{"compound": "α-cristobalite SiO2(101) surface with 4.9 single silanol groups per nm²", "system": "band of the Si-O stretch of OH bonded to Si (mixed with the motion of the slab's own bonds; one mode per cell) at the reacting site after the step O-HfCl3* + H2Se → O-HfCl2(SeH)* + HCl (earlier: HfCl4 binds at O-H and loses Cl as HCl), cell area 1.6 nm²", "method": "HSE06-D3(BJ)", "remark": "the product may have lower forms", "mean bond distance of the stretching bonds [Å]": 1.611}